Computed values

Task: estimate the ωB97X-D3(BJ) result for the protolytic elimination of HI from TiH3I + H2 to form TiH4 in the gas phase.
Answer: interatomic distance R(Ti-H) of the newly created bond in the first product 1.69 Å, MBO of the newly formed Ti–H bond in product 1 0.97, Ti Hirshfeld charge (first product) 0.57 e, length of the newly formed H–I bond in the second product 1.61 Å and Mayer bond order (MBO) of the newly formed H–I bond in the second product 0.99

Q: What does RPBE//r2SCAN+rVV10 give for the reaction Al(CF3COO)3* → Al vacancy + Al(CF3COO)3(g) at a top Al atom (originally bonded to 3 F and 3 O) on fluorinated α-Al2O3(0001), with 10.2 F per nm² (in a rebuilt form of the surface, 1.37 nm² cell) (remark: not checked against measurements; a state may be metastable; the surface has many rebuilt forms, and lower ones may exist)?
A: The energy change on desorption of the etch product is 2.47 eV.

Task: estimate the HISS result for the Al–Zn complex (AlGa–ZnGa) in wurtzite GaN (space group P63mc) (spin magnetic moments of 1 and 0 μB in charge states 0 and -1, respectively) (remark: from an extrapolated curve; such barriers missed their lab check, and real ones can be far lower).
Answer: Eb (Marcus), electron capture, q = 0 1.98 eV, classical thermal barrier for hole capture from the 1D configuration-coordinate model, starting charge state -1 0.00 eV and hole capture barrier from Marcus theory (initial charge state -1) 0.01 eV

Task: estimate the r2SCAN+rVV10 result for the reaction La-O + HBr → La-Br + H-O of one molecule with one La-O bond in amorphous LaAlO3 (at one 2.32 Å bond picked for a low product, with the attacked La bonded to 6 O, and the leaving O to 4 La at angles of 108°, 112° and 126° to the bond, in the product) (remark: a learned potential made the glass; other bonds change too; the molecule falls apart with no barrier; the attacked bond doesn't fully break).
Answer: leaving-group distance d(La–O_lg) at the attacked La 2.47 Å, distance between the attacked La and the Br of the molecule 3.08 Å, distance between the Br of the molecule and the transferred H 3.40 Å and internuclear distance r from the migrating H to the leaving-group O 1.00 Å

Task: estimate the HISS result for a single Si vacancy in the near-interface region of HfO2 on (001)-oriented Si (1.6 Å into the Si from interface 2, the lower (001) face of Si against HfO2, at a site bonded to 4 Si) (remark: one site in one model; one charge is only metastable; a nearby site is lower; a lower state of another sort isn't counted; the defect moves or rebonds away from this site; includes a wider rearrangement of the stack; not converged with the cell's size; the same calculation in HSE06 missed its lab check).
Answer: thermodynamic charge-state transition energy (+1/0) from the top of the silicon valence band 1.85 eV

Task: estimate the r2SCAN on r2SCAN+rVV10 geometries result for intact adsorbed BH3 on Ru(0001), with a full layer of H in fcc hollows (coverage 0.99 per nm²) (remark: a bond of the surface opens).
Answer: work function after adsorption 4.75 eV

Q: What does ωB97M-V/C-PCM//B3LYP-D4 give for the aqueous cleavage of the Si-O bond of Si(OH)3-OHf(OH)3 (a cluster model of a silicate of Hf) by HF2⁻ (3 further explicit waters, etchant at 1 mol/L, associative path) (remark: this method missed its lab check; the metal has fewer neighbors than in many solids, so may react far more easily than its film; the metal may hold too few waters; forms with a further bridge, which can be much lower, were left out)?
A: The ΔG‡(25 °C, largest rise from reactants or any earlier minimum) is 60.8 kJ/mol and the per-bond log10 TST rate (rate in s⁻¹) for 1 M etchant at T = 25 °C is 2.1.

Task: estimate the r2SCAN on HSE06 geometries result for B on N's site next to Mg on B's site in h-BN (space group P63/mmc) (at the measured lattice, charge +2, spin 1/2, about Cs symmetry, nucleus: B with 2 N at 1.42 to 1.48 Å, 2.9 Å from the atom with the most spin, mean of 2 alike) (remark: in a test radical the isotropic part was over 25% off the all-electron value).
Answer: ¹¹B Fermi contact term A_iso 2.66 MHz and b(¹¹B) (A∥ = a + 2b) 5.74 MHz

Task: estimate the HSE06 on r2SCAN geometries result for a metal with a share of the trapped electrons at an O vacancy (charge 0) in a-In–Ga–Zn–O with cation ratio In:Ga:Zn = 2:3:1 (remark: such values missed their lab check, which had only other elements; a learned potential made the glass; some sites may ionize in a larger cell; some sites include a lasting rearrangement of the glass).
Answer: average absolute ¹¹⁵In quadrupole coupling constant C_Q for the 5 sites where In is bonded to 5 O 220 MHz

Task: estimate the HSE06 band edges on the r2SCAN+rVV10 line-up result for the Mo/o-Hf0.5Zr0.5O2/Mo stack in short circuit ((001)-oriented Pca2_1 film, (110)-oriented metal) (8 cation planes thick, ordered alloy, bcc Mo strained to fit the film, abrupt single-domain model, polarization counted from cubic fluorite, with Mo in place of all the outermost cations and 1 O added for each outermost cation at its top interface, polarized away from the top interface) (remark: this method missed its lab check; sensitive to spin; the film became distorted at an interface).
Answer: electron Schottky barrier height with polarization pointing away from the interface 3.15 eV, φBn at the interface where P points from the film into the electrode 1.84 eV, φBp at the interface where P points from the electrode into the film 2.63 eV and hole Schottky barrier height with polarization pointing toward the interface 3.94 eV

Q: What does PBEsol (partly with r2SCAN force constants) + T-matrix and Boltzmann transport give for Cu on Hf's site in monoclinic HfO2 (space group P21/c) (charge -2, 1 unpaired electron, Cu relaxed off the site, no free-carrier scattering, 1e20 defects/cm³, averaged over directions) (remark: the same calculation in r2SCAN missed its lab check on dopants that give free carriers; the defect's scattering is probably a little low; leaves out scattering by the defect's spin or reorientation; the host's anharmonic force constants fit less well than usual)?
A: The lattice thermal conductivity (T = 300 K, boundary mean free path Λb = 20 nm) is 4.49 W/(m·K), the lattice thermal conductivity (T = 300 K, boundary mean free path Λb = 100 nm) is 6.57 W/(m·K) and the lattice thermal conductivity (T = 300 K, boundary mean free path Λb = 1000 nm) is 8.97 W/(m·K).

Task: estimate the r2SCAN on r2SCAN+rVV10 geometries result for a surface As atom (bonded to 2 Ga and In, and to Si of the adsorbate; 0.5 Å below the adsorbate-free surface's top heavy atom) beside reacted SiH2Cl2 (split into ClH2Si (on As) and Cl (on Ga)) on In0.5Ga0.5As(110) (clean surface) (adsorbate coverage of 0.69 per nm²) (remark: the alloy is an ordered stand-in; other products may be lower).
Answer: Q_Bader of As (ground state) -0.90 e and final-state partial charge on As from Bader analysis, including the charge of the core hole -0.97 e